r²SCAN gives BaCu9Ge4 (space group I4/mcm) a ΔH_f of -0.16 eV/atom. r²SCAN gives cubic Cs4Pa3UO12 (cesium protactinium uranium oxide) (space group Im-3m, #229) a fully spin-polarised energy range at the top of the valence band of 1.38 eV and an onset of opposite-spin states above the bottom of the conduction band of 0.01 eV. r²SCAN predicts that orthorhombic TlSrInF6 (thallium strontium indium fluoride) (space group Imma, #74) has an energy spacing of the two uppermost valence bands of 0.01 eV. r²SCAN predicts that V4Cr3Ru2 (space group P-3m1) has a d_NN(V–Ru) of 2.56 Å and a d_NN(V–Cr) of 2.57 Å. r²SCAN predicts that monoclinic Mn2Pd8Sn intermetallic (space group C2/m, #12) has an EFG tensor eigenvalue V_zz for Mn of -1.08 ×10²¹ V/m², an asymmetry parameter of the electric field gradient at Mn of 0.18, an absolute value of eQV_zz/h at the manganese nucleus of 8.64 MHz, a position of the highest-frequency peak in the manganese NQR spectrum of 2.57 MHz, an EFG tensor eigenvalue V_zz for Sn of -5.56 ×10²¹ V/m² and an asymmetry parameter of the electric field gradient at Sn of 0.45. r²SCAN predicts that YMgCu2Ge2 (space group P-3m1) has an EFG tensor eigenvalue V_zz for Y of 0.54 ×10²¹ V/m², an asymmetry parameter of the electric field gradient at Y of 0.00, an EFG tensor eigenvalue V_zz for Mg of 0.08 ×10²¹ V/m², an asymmetry parameter of the electric field gradient at Mg of 0.00, an absolute value of eQV_zz/h at the magnesium nucleus of 0.401 MHz and a position of the highest-frequency peak in the magnesium NQR spectrum of 0.120 MHz. r²SCAN predicts that Mg3Zn3Ga (space group C2/m) has an avg. Bader charge (Mg) of 1.51 e, an avg. Bader charge (Zn) of -1.12 e and an avg. Bader charge (Ga) of -1.17 e. r2SCAN+rVV10 predicts that CsRb3K4Br8 (space group R-3m) has an energy spacing of the two uppermost valence bands of 0.00 eV. r²SCAN predicts that monoclinic La3Pd7Ga4 intermetallic (space group C2/m, #12) has a R(450 nm) of 48 %, a R(550 nm) of 50 %, a R(633 nm) of 51 % and a R(650 nm) of 51 %. r²SCAN predicts that orthorhombic Yb3Ir3Ga8 intermetallic (space group Immm, #71) has a mean Yb Bader volume of 15.6 Å^3, a mean Ir Bader volume of 21.6 Å^3 and a mean Ga Bader volume of 17.2 Å^3. r2SCAN+rVV10 predicts that cubic Cs2CuAmCl6 (cesium copper americium chloride) (space group Fm-3m, #225) has an imaginary part of the interband dielectric function at 3 eV of 0.07 and an imaginary part of the interband dielectric function at 5 eV of 0.70. r²SCAN gives LaMgPd2 (space group Pmmn) a number of electrons in occupied 5d states per La atom of 2.1, a La 5d-band center vs. E_F (occupied states) of -2.29 eV, a number of electrons in occupied 4f states per La atom of 0.2, a La 4f-band center vs. E_F (occupied states) of -2.29 eV, a number of electrons in occupied 4d states per Pd atom of 9.4 and a Pd 4d-band center vs. E_F (occupied states) of -3.13 eV.